- non-crystalline InGaZnO4, O atom (bonded to 1 Ga and 2 Zn; to 1 In, 1 Ga and 2 Zn without the defect; 3.49 Å from the defect) at interstitial H (charge -1; as H on metal; nearest metals Zn at 1.7 Å, Ga at 1.7 Å, Ga at 3.1 Å, In at 3.4 Å and In at 3.4 Å): LAK on r2SCAN geometries (remark: such values missed their lab check; a learned potential made the glass; usually not the lowest form at this charge; includes a lasting rearrangement of the glass; the sign means little, as η is near 1) ¹⁷O quadrupolar coupling constant C_Q -2.64 MHz
- InGaZnO4 (R3m) containing 1.4×10²¹ cm⁻³ of Nb_Zn defects (11.1% of Zn sites), host crystal with unmixed Ga and Zn layers at its undoped r2SCAN lattice constants, regularly spaced neutral dopants, without spin-orbit effects: TASK on r2SCAN geometries (remark: not checked against measurements; one dopant per cell can't show mixed charge states) free electrons per dopant 1
- gas-phase dissociative ionization e⁻ + Si(NMe2)3(OH) → Si(NMe2)2(OH)⁺ + NMe2 + 2 e⁻: r2SCAN-D4//ωB97X-D3(BJ) (remark: not checked against measurements) thermodynamic threshold (T = 0 K) 9.40 eV
- clean (110) surface of tungsten in comparison with amorphous TiO2 bearing 4.1 OH per square nanometer, initial uptake of tetrakis(dimethylamido)hafnium after the inhibitor (dimethylamino)trimethylsilane (100 Pa; a layer with a one-molecule gap in each cell wherever it stays), precursor partial pressure 10 Pa: transition-state theory on r2SCAN+rVV10 (no better than guessing on published processes) (remark: this method missed its lab check on sticking probabilities; first steps on ideal surfaces, not a film's selectivity; one patch of a glass that a learned potential made; this approach missed its lab check on selectivity; uptake on TiO2 may be too low; uptake on W(110) may be too high) log10(R_W(110)/R_TiO2) for uptake at 150 °C 0.0
- second transition state in the aqueous cleavage of the Si-C bond of Si(OH)3-CH2SiH3 (a cluster model of SiC or SiCO) by OH⁻, 6 further explicit waters, etchant at 1 mol/L, associative path; at this point: Si-C breaks and H transfer: B3LYP-D4/C-PCM Si–C distance to the leaving group 2.817 angstrom, imaginary frequency (absolute value) 226 1/cm
- a-SiO2 with 4.1 surface OH sites per nm², etch step (*O)3SiF + H2O(g) + H2O(g) → (*O)2SiF(OH) + *OH + H2O(g) (H2O breaking the Si-O back bond, with a second H2O as the proton's relay), at the Si atom initially bonded to one F (1.58 Å) and three O (1.60, 1.61, 1.63 Å), 1.61 Å bond cleaved, 1.45 nm² surface cell: HSE06-D3(BJ)//r2SCAN+rVV10 (remark: not checked against measurements; one patch of a glass that a learned potential made; one site of one small amorphous model; the reference surface relaxed to a lower form; the surface is metastable, as it has a lower form) co-adsorption energy of the two reactant molecules (negative if bound) -1.15 eV
- dissociation step *CH3C(C)CC(CH)CH3 → *CH3C(C)CCCH3 + *CH on the (10-11) facet of Ru: rev-vdW-DF2 r‡(C–C), breaking bond 1.91 angstrom, TS imaginary mode frequency with a frozen slab (absolute value) 303 1/cm, net atomic Bader charges summed over the adsorbate in the transition state -1.35 e, ZPE correction to Ea,fwd -0.09 eV
- diamond cubic Si in Fd-3m, Ga on Si's site next to Zn on Si's site, in its lowest form at each charge: DD-r2SCAN relaxation volume ΔV_rel of the -1 charge state, Fermi energy at the valence band edge 7.0 Å3, relaxation volume in charge state -1 with the Fermi level at the conduction band minimum 9.8 Å3, linear strain dependence of the formation energy under in-plane biaxial tension on (001), defect charge -1, Fermi level pinned at the valence band edge -55 meV/%, strain sensitivity of the defect formation energy under [110] uniaxial tensile stress, signed minimum over orientations (q = -1, Fermi level at VBM) -70 meV/%, formation energy change per unit tensile strain under [110] uniaxial stress, highest value over orientations, q = -1, EF at the valence band maximum 19 meV/%
- amorphous TiO2 film surface with an areal OH density of 4.1/nm², reaction O-H* + MoO2Cl2 → O-MoO2Cl* + HCl at a full inhibitor layer of butanethiol (bound by BuSH + OH* → C4H9S* + H2O; 2.7 per nm²), A = 1.46 nm², P = 10 Pa: transition-state theory on HSE06-D3(BJ)//r2SCAN+rVV10 (remark: not checked against measurements; an unconfirmed saddle; one patch of a glass that a learned potential made; with estimated vibrations) kB T² d ln k/dT for the reaction from the adsorbed state at 400 °C 0.70 eV, log10 of the first-order rate constant for reaction of the adsorbed species, in s⁻¹, at 400 °C 8.0, log10 of the reverse rate constant in s⁻¹ at 400 °C 12.7, lg of the reactive collision probability at the surface at 400 °C 0.0
- amorphous oxide with a metal composition of In:Ga:Zn = 1:3:2, Zn atom (with a share of the trapped electrons; neighbours O at 1.93, 2.00 and 2.07 Å; nearest metal Ga at 2.33 Å; 2.52 Å from the defect) at interstitial H (charge -1; as a hydroxyl; nearest metals Ga at 2.5 Å, Zn at 2.5 Å, Ga at 2.6 Å, In at 3.0 Å and Zn at 3.4 Å): r2SCAN meta-GGA (remark: a learned potential made the glass; metals trap two of the electrons, and in HSE06 such forms are almost never as stable as charge +1) increase in s-electron count within the atomic sphere relative to the same atom without the defect 0.06
- bare TiN(100), reaction Mo(C6H6)2 → C12H11Mo* + H* (by C-H scission, on the surface's metal atoms) at a full inhibitor layer of bis(dimethylamino)dimethylsilane (bound by SiMe2(NMe2)2 → SiC4H12N* + C2H6N*; 1.1 per nm²), 1.78 nm² cell, gas at 10 Pa: transition-state theory on optB88-vdW//r2SCAN+rVV10 (remark: not checked against measurements; from a constrained structure, not a true saddle; with estimated vibrations) log10 of the reverse rate constant in s⁻¹ at 250 °C 10.1
- MoOCl4 on the Mo/Si-terminated (110) surface of tetragonal MoSi2: detailed balance with unit sticking on r2SCAN+rVV10//rev-vdW-DF2 (remark: the same calculation in rev-vdW-DF2 missed its lab check on binding energies) log10 of the desorption rate constant in s⁻¹ at 200 °C -36.5, log10 of the desorption rate constant in s⁻¹ at 300 °C -27.0, log10 of the desorption rate constant in s⁻¹ at 400 °C -20.4